| Formula | System | Method | Remark | Result |
|---|---|---|---|---|
| amorphous HfO2 with 6.7 OH per nm² | methoxo(methyl)bis(methylcyclopentadienyl)hafnium adsorbed on a full inhibitor layer of trimethoxy(propyl)silane (bound by Si(nPr)(OMe)3 + H* → SiC5H13O2* + CH4O; 2.5 per nm²), 1.19 nm² cell | transition-state theory on HSE06-D3(BJ)//r2SCAN+rVV10 | not checked against measurements; one patch of a glass that a learned potential made; with estimated vibrations | kB T² d ln k_des/dT for molecular desorption at 250 °C 0.73 eV; log10 of the molecular desorption rate constant in s⁻¹ at 150 °C 10.0; log10 of the molecular desorption rate constant in s⁻¹ at 250 °C 11.7; log10 of the molecular desorption rate constant in s⁻¹ at 350 °C 12.8 |
| clean Ru(0001) surface | bis(ethylcyclopentadienyl)ruthenium adsorbed on a full inhibitor layer of trichloro(propyl)silane (bound by Si(nPr)Cl3 → SiC3H7Cl* + 2 Cl*; 1.3 per nm²), 1.57 nm² supercell | transition-state theory on optB88-vdW//r2SCAN+rVV10 | not checked against measurements; with estimated vibrations | kB T² d ln k_des/dT for molecular desorption at 250 °C 1.73 eV; log10 of the molecular desorption rate constant in s⁻¹ at 150 °C -2.2; log10 of the molecular desorption rate constant in s⁻¹ at 250 °C 1.8; log10 of the molecular desorption rate constant in s⁻¹ at 350 °C 4.5 |
| amorphous SiO2 with 4.1 OH per nm² | iodoethane adsorbed, 1.45 nm² cell | transition-state theory on optB88-vdW//r2SCAN+rVV10 | not checked against measurements; one patch of a glass that a learned potential made; the slab has a lower form | kB T² d ln k_des/dT for molecular desorption at 250 °C 0.82 eV; log10 of the molecular desorption rate constant in s⁻¹ at 150 °C 6.5; log10 of the molecular desorption rate constant in s⁻¹ at 250 °C 8.4; log10 of the molecular desorption rate constant in s⁻¹ at 350 °C 9.6; log10 of the molecular desorption rate constant in s⁻¹ at 450 °C 10.5 |
| amorphous Si3N4 with 4.3 NH2 and 4.3 NH per nm² | hexafluoroacetylacetone (enol) adsorbed, 1.16 nm² cell | transition-state theory on rev-vdW-DF2//r2SCAN+rVV10 | not checked against measurements; one patch of a glass that a learned potential made; the slab has a lower form | kB T² d ln k_des/dT for molecular desorption at 250 °C 0.62 eV; log10 of the molecular desorption rate constant in s⁻¹ at 150 °C 10.7; log10 of the molecular desorption rate constant in s⁻¹ at 250 °C 12.1; log10 of the molecular desorption rate constant in s⁻¹ at 350 °C 13.1 |
| TiN (100), bare | RuO4 adsorbed on a full inhibitor layer of pyridine (bound by pyridine → C5H4N* + ½ H2; 4.5 per nm²), 1.78 nm² supercell | transition-state theory on optB88-vdW//r2SCAN+rVV10 | not checked against measurements; its electronic state is in doubt; the adsorbed precursor is ionized, so this holds only at about one per cell; with estimated vibrations | kB T² d ln k_des/dT for molecular desorption at 250 °C 1.52 eV; log10 of the molecular desorption rate constant in s⁻¹ at 150 °C -2.7; log10 of the molecular desorption rate constant in s⁻¹ at 250 °C 0.8; log10 of the molecular desorption rate constant in s⁻¹ at 350 °C 3.1 |
| bare W(110) | (cyclopentadienyl)tris(dimethylamido)hafnium adsorbed on a full inhibitor layer of butanethiol (bound by BuSH → C4H9* + S* + ½ H2; 2.7 per nm²), 1.48 nm² cell | transition-state theory on rev-vdW-DF2//r2SCAN+rVV10 | not checked against measurements; with estimated vibrations | kB T² d ln k_des/dT for molecular desorption at 250 °C 0.70 eV; log10 of the molecular desorption rate constant in s⁻¹ at 150 °C 10.8; log10 of the molecular desorption rate constant in s⁻¹ at 250 °C 12.4 |
| amorphous Al2O3 film surface with an areal OH density of 7.2/nm² | Mo(CO)6 adsorbed on a full inhibitor layer of HCOOH (bound by HCOOH + OH* → CHO2* + H2O; 4.5 per nm²), less one molecule per cell,, 1.11 nm² supercell | transition-state theory on optB88-vdW//r2SCAN+rVV10 | not checked against measurements; one patch of a glass that a learned potential made; the slab has a lower form; with estimated vibrations | kB T² d ln k_des/dT for molecular desorption at 250 °C 0.70 eV; log10 of the molecular desorption rate constant in s⁻¹ at 150 °C 8.1; log10 of the molecular desorption rate constant in s⁻¹ at 250 °C 9.7; log10 of the molecular desorption rate constant in s⁻¹ at 350 °C 10.8 |